With r2SCAN+rVV10, we obtain for a slab model of the monoclinic ZrO<sub>2</sub> (001) surface (P21/c, free-standing, 6 cation layers) (2×1 cell, bare, 2 In on Zr sites and 1 O vacancy per 54 Å² cell, dopants in the middle layers) (remark: not checked against measurements; the doped film is only metastable) a ΔE<sub>sol</sub> per In, C-type In<sub>2</sub>O<sub>3</sub> → m-ZrO<sub>2</sub> of 0.910 eV per In and an absolute change on doping in the vacuum-level difference between the two faces of 0.32 eV.